{"compound": "(101) surface of α-cristobalite SiO₂ with 4.9 Q³ silanols/nm²", "system": "band of the bend of CH bonded to two C and Hf (mixed with the C-C stretch of CH bonded to two C and Hf; the 3rd highest in wavenumber of 7 such; 3 modes per cell) at the reacting site after the step O-H* + Hf(MeCp)2Me(OMe) → O-Hf(MeCp)Me(OMe)* + MeCpH, 1.6 nm² surface cell", "method": "r²SCAN+rVV10", "remark": "not checked against measurements; the product may have lower forms", "infrared intensity per cell for polarization perpendicular to the surface [km/mol]": 5.5}
{"compound": "monoclinic HfO₂", "space_group": "P2₁/c", "system": "zirconium-carbon pair (Zr(Hf)–C(O)), charge +1, spin 1/2, on the O site with 3 Hf at a mean 2.08 Å, about C1 symmetry, nucleus: Zr with 6 O at 2.08 to 2.22 Å and 1 C at 2.14 Å, part of the defect, 2.14 Å from the atom with the most spin", "method": "DD-PBE0 on HSE06 geometries", "C_Q(⁹¹Zr) [MHz]": 55.4, "integrated spin magnetization in the atom's Voronoi volume [electrons]": 0.027}